Calculated properties

* triclinic Sm₂SiO₄(SeO₄) (space group P1̄): r²SCAN+rVV10 formation energy -2.7 eV/atom
* Cs2C14As3 (space group P-1): r²SCAN+rVV10 calculated density 2.87 g cm⁻³, formation energy with respect to competing phases 45 meV per atom, E_coh 6.36 eV/atom, DOS(EF) 0.13 per eV per atom
* Ni2SiO4 (space group Fd-3m), (100) surface: r2SCAN γ_surf 1.6 J m-2
* monoclinic Ru₃Rh (space group C2/m): r2SCAN formation energy 0.0 eV/atom
* orthorhombic MgCd₂Se₂S (space group Cmc2₁), (010) surface: r²SCAN+rVV10 γ_surf 0.5 J m-2
* hexagonal TiB₄ (space group P6/mmm): r2SCAN calculated density 3.90 g cm⁻³, formation energy with respect to competing phases 344 meV per atom, E_coh 6.22 eV/atom, DOS(EF) 0.26 per eV per atom
* pyrochlore Tl₂Rh₂O₇: r2SCAN formation energy -0.9 eV/atom
* triclinic Tl₄SiCS₆ (space group P1̄), (101̄) surface: r²SCAN+rVV10 γ_surf 0.2 J m-2